* N on O's site in amorphous In-Ga-Zn oxide (In:Ga:Zn = 5:1:6), at an O site originally bonded to Ga at 1.82 Å, Zn at 1.85 Å, In at 2.06 Å: DD-PBE0 (remark: a learned potential made the glass; not checked against measurements, and a related check on crystals missed; a single hole may be bound too weakly; one site in one model) effective correlation energy U -0.19 eV
* InP, H_P, q = 0, H displaced into an interstitial–vacancy-like geometry, n_def = 1 × 10²⁰ cm⁻³, T = 300 K, BTE-RTA: HSE06 (partly with r²SCAN force constants) + T-matrix and Boltzmann transport (remark: the same calculation in r2SCAN missed its lab check) phonon frequency (below which 50% of the heat is carried) 0.77 THz, phonon mean free path (below which 50% of the heat is carried) 820 nm
* low-density non-crystalline InGaZnO4 (mass density 5.24 g/cm³), Ga atom (bonded to 4 O; 3.57 Å from the defect) at interstitial H (charge -1; as a hydroxyl; nearest metals Ga at 2.4 Å, Zn at 2.5 Å, Ga at 3.1 Å, Ga at 3.6 Å and Zn at 3.6 Å): LAK on r²SCAN geometries (remark: such values missed their lab check; a learned potential made the glass; it may ionize in a larger cell; metals trap two of the electrons, and in HSE06 such forms are almost never as stable as charge +1; includes a lasting rearrangement of the glass) quadrupole coupling C_Q of ⁷¹Ga 18.8 MHz
* isolated neutral Sc–Tl atom pair, lowest electronic state found, unrestricted calculation: scalar-relativistic Hartree-Fock (remark: unlike r2SCAN's) net number of unpaired spins (0.6 Å apart) 4, net number of unpaired spins (1.1 Å apart) 4, net number of unpaired spins (1.8 Å apart) 4, net number of unpaired spins (2 Å apart) 4, net number of unpaired spins (2.2 Å apart) 4, net number of unpaired spins (2.4 Å apart) 4